Simulation summary

With dielectric-dependent r²SCAN hybrid on r²SCAN geometries, we obtain for interstitial Mg at the threading edge (a-type) dislocation in GaN (space group P6₃mc) (Burgers vector 1/3⟨11-20⟩, line along [0001], glide plane (1-100), core structure: 5/7 ring, one defect per 10.4 Å of line) (remark: the same calculation in r2SCAN missed its lab check in Si; the core shifts or is rebuilt, so it depends on the defects' spacing) a binding energy of the defect to the dislocation, positive for attraction, Fermi level 51% of the way from VBM to CBM, charge state 0 at the core vs +2 in the bulk of 4.47 eV. With RPBE on PBEsol geometries, we obtain for Pt on W's site at the 1/2⟨111⟩ edge dislocation in W (space group Im3̄m) (b = 1/2⟨111⟩, ξ ∥ ⟨112⟩, (110) glide plane, defect repeated periodically every 7.7 Å along the line) (remark: the same calculation in r2SCAN missed its lab check) an E_b to the dislocation, positive if attractive of 1.42 eV. With HSE06 on r²SCAN geometries, we obtain for interstitial H at the C core of the basal 30° Shockley partial in SiC (space group P6₃mc) (4H polytype, Burgers vector 1/3⟨1-100⟩, line along ⟨11-20⟩, glide plane (0001), core structure: glide set, with its core atoms paired along the line, one defect per 12.3 Å of line) (remark: the same calculation in r2SCAN missed its lab check in Si; the core shifts or is rebuilt, so it depends on the defects' spacing) a binding energy to the dislocation (positive = attractive) at a Fermi level 0.46 eV above the VBM of 1.40 eV and a binding energy to the dislocation (positive = attractive) at a Fermi level 2.39 eV above the VBM of 2.80 eV. Calculations on Ga on Si's site at the Lomer edge dislocation in Si (space group Fd3̄m) (Burgers vector 1/2⟨110⟩, line along ⟨110⟩, glide plane (001), core structure: 5/7 ring, one defect per 15.4 Å of line) with dielectric-dependent r²SCAN hybrid on r²SCAN geometries (remark: the same calculation in r2SCAN missed its lab check; the crystal between the cell's cores is strongly sheared) yield a defect–dislocation interaction energy at defect charge q = -1, with attraction counted as positive of 0.79 eV. Calculations on interstitial Cu at the As core of the Lomer edge dislocation in GaAs (space group F4̄3m) (Burgers vector 1/2⟨110⟩, line along ⟨110⟩, glide plane (001), core structure: 5/7 ring, one defect per 16.0 Å of line) with HSE06 on r²SCAN geometries (remark: the same calculation in r2SCAN missed its lab check in Si; includes the potential of a charged line, which depends on the cell; the crystal between the cell's cores is strongly sheared) yield a binding energy to the dislocation (positive = attractive) at a Fermi level 0.28 eV above the VBM of 0.10 eV and a binding energy to the dislocation (positive = attractive) at a Fermi level 0.69 eV above the VBM of 0.34 eV. With PBEsol, we obtain for Ru on Mo's site at the 1/2⟨111⟩ screw dislocation in Mo (space group Im-3m) (Burgers vector 1/2⟨111⟩, line along ⟨111⟩, one defect per 8.1 Å of line) (remark: the same calculation in r2SCAN missed its lab check in other metals) an E_b to the dislocation, positive if attractive of 0.58 eV. With r2SCAN, we obtain for Ni on Ge's site at the 90° Shockley partial in Ge (space group Fd3̄m) (Burgers vector 1/6⟨112⟩, line along ⟨110⟩, glide plane (111), core structure: glide set, with the double-period reconstruction, one defect per 16.1 Å of line) (remark: this method missed its lab check in Si) a binding energy to the dislocation (positive = attractive) at a Fermi level 0.02 eV above the VBM of 0.77 eV and a binding energy to the dislocation (positive = attractive) at a Fermi level 0.24 eV above the VBM of 0.94 eV.